compound; symmetry; functional; plasma frequency [eV]; Fermi-surface rms average of vF [×10⁵ m/s]; ρ0λ product [×10⁻¹⁶ Ω m²]; smallest principal plasma frequency [eV]; max. plasma freq. [eV]; resistivity–mean free path product along the best axis [×10⁻¹⁶ Ω m²]
tetragonal In₃Ni₁₂Mo; P4/mmm, No. 123; r2SCAN; 2.06; 2.04; 29.7; 1.33; 2.34; 23.1
tetragonal Cd₂Au₄Ce; I4/mmm, No. 139; r2SCAN; 4.40; 5.89; 16.0; 4.28; 4.63; 15.1
MnNiSi; P21/m; r2SCAN; 2.62; 3.52; 28.5; 2.56; 2.67; 25.4
LaCo9Si4; I4/mcm; r2SCAN; 2.25; 2.53; 28.4; 2.21; 2.34; 26.2
La2PtGa; P21/m; r2SCAN; 3.03; 3.52; 20.4; 2.55; 3.58; 14.7
CrMnP2; Pmn21; r2SCAN; 2.56; 3.72; 30.0; 2.15; 2.76; 26.4
monoclinic Au₇Pd₃; C2/m, No. 12; r2SCAN; 6.29; 9.56; 12.3; 6.00; 6.79; 10.5
orthorhombic GaAuCa; Pnma, No. 62; r2SCAN; 4.03; 5.63; 19.0; 3.20; 4.55; 16.2
triclinic Cu₂C₃S₃; P-1, No. 2; r2SCAN; 1.72; 3.61; 64.6; 1.01; 2.32; 39.5
orthorhombic FeCr₂Ge; Ama2, No. 40; r2SCAN; 2.13; 2.09; 25.1; 2.07; 2.21; 22.4
TaPd2Cu2; C2/m; r2SCAN; 3.75; 5.15; 19.5; 2.53; 4.34; 14.9
orthorhombic Bi₃Y₅; Pnma, No. 62; r2SCAN+rVV10; 0.95; 1.60; 95.0; 0.72; 1.11; 74.7
Ti2CoZn2; I4/mmm; r2SCAN; 3.13; 2.97; 17.6; 1.98; 3.56; 14.3
tetragonal NbTiC₂; P4/mmm, No. 123; r2SCAN; 6.01; 7.06; 9.80; 5.93; 6.17; 9.53
Pt2CuZn8; Immm; r2SCAN; 6.39; 9.40; 12.0; 5.81; 7.26; 9.95
tetragonal SnIr₄Y₅; P4/mmm, No. 123; r2SCAN; 3.93; 6.18; 21.5; 3.56; 4.10; 19.8